## reduced-density amorphous InGaZnO4 (ρ = 5.24 g cm⁻³), Zn atom (bonded to 3 O and 1 H; to 4 O without the defect; 1.81 Å from the defect) at an O vacancy holding two H (charge +2; as one H on metal and a hydroxyl; the missing O was bonded to 1 In, 1 Ga and 1 Zn; nearest metals Ga at 1.6 Å, Zn at 2.0 Å, Zn at 3.0 Å, In at 3.0 Å and In at 3.6 Å)
r2SCAN results
remark: such values missed their lab check; a learned potential made the glass
quadrupole coupling C_Q of ⁶⁷Zn: 28.6 MHz
field-gradient asymmetry η: 0.52

## α-quartz SiO2, As replacing Si
DD-RSH-CAM results
remark: the host's gap may be too wide; this method missed its lab check
transition level above valence band (+1/-1): 6.68 eV
transition level below conduction band (+1/-1): 4.24 eV